Compound  Space group  Case  Functional  Remark  Result
V_O with 2 N substituting for 2 adjacent O, near the amorphous HfO2/amorphous InGa3Zn2O8 interface  -  in the amorphous HfO2, 0.2 Å away from interface 1  hybrid DFT (HSE06)  one site in one model; a nearby site is lower; a lower state of another sort isn't counted; includes a wider rearrangement of the stack; this method missed its lab check  (+6/+5) charge transition level above the a-InGa3Zn2O8 VBM 1.26 eV
monoclinic hafnium(IV) oxide  P21/c, no. 14  O vacancy defect adjacent to S incorporated on the O sublattice, charge +1, spin 1/2, on the O site with 3 Hf at a mean 2.08 Å and the O site with 3 Hf at a mean 2.08 Å, about C1 symmetry, nucleus: S with 4 Hf at 2.37 to 2.94 Å, part of the defect, 3.82 Å from the atom with the most spin  PBEsol on HSE06 geometries  -  ³³S nuclear quadrupole coupling constant 8.46 MHz; atomic spin population (Voronoi partitioning) 0.077 electrons
TaC (tantalum(IV) carbide)  Fm-3m, no. 225  free-standing (111) slab, 0.39 nm thick,, atomic layers: 3, termination: Ta on both faces  RPBE on rescaled r²SCAN geometries  not checked against measurements  energy ΔE above the bulk crystal at T = 0 K with Ta metal as the reservoir for atoms in excess of stoichiometry 0.719 eV/atom; surface energy per nominal area at 0 K (excess atoms referenced to Ta metal) 1.97 J/m²
fluorinated (101) surface of anatase TiO2 carrying 5.2 terminal (singly bonded) and 5.2 bridging F per nm²  -  surface Ti atom (bonded to 5 O, and to O of the adsorbate; 2.6 Å below the adsorbate-free surface's top heavy atom) beside reacted MoO2Cl2 (turned into Cl2FMoO2 (with F from the slab, on F and Ti)), adsorbed at an areal density of 0.86/nm²  HSE06 ΔSCF on r²SCAN+rVV10 geometries  its lab check passed, but had no case like this; its calibration, in a metal, may not carry over; other products may be lower; functionals disagree widely; less sure for a transition metal in a compound  binding energy Eb of the titanium 2p3/2 level with respect to the vacuum level of the surface without adsorbates (calibrated to one measured line) 465.70 eV
crystalline CrF3  R-3c  etch reaction CrF3(s) + 3 Hhfac(g) → Cr(hfac)3(g) + 3 HF(g)  ωB97M-V//r²SCAN+rVV10  only r2SCAN+rVV10 has a lab check's verdict  overall reaction energy, normalised to the number of atoms removed 0.97 eV
Nb2O5 glass  -  one Kr atom, static, min.-energy site, 1 cell, d(center–nearest atom) = 2.71 Å in pristine glass, min. contact d(Kr···O) = 2.90 Å  r²SCAN+rVV10  a learned potential made the glass  highest harmonic eigenfrequency of the guest with the glass immobilised 120 cm-1; 2nd highest harmonic frequency from the guest-only partial Hessian 100 cm-1; 3rd highest harmonic frequency of the guest (host atoms fixed) 70 cm-1
a-InGaZnO (In:Ga:Zn = 3:2:1)  -  Ga atom (bonded to 5 O at 1.87 to 2.21 Å), undefected host, quenched structure no. 4  DFT (r2SCAN)  such values missed their lab check; a learned potential made the glass  ⁷¹Ga quadrupole coupling C_Q (eQV_zz/h) 17.2 MHz; η (EFG) 0.77
NiSi (nickel monosilicide)  Pnma, no. 62  random substitution of silicon by tin, 12% of Si sites, equivalent to 6.2 per 100 total lattice sites  DFT-PBEsol  -  shortest Sn–Sn distance 2.90 Å; closest Sn···Si contact 2.71 Å; closest Sn···Ni contact 2.39 Å; shortest Si–Si distance 2.54 Å; closest Si···Ni contact 2.20 Å; shortest Ni–Ni distance 2.48 Å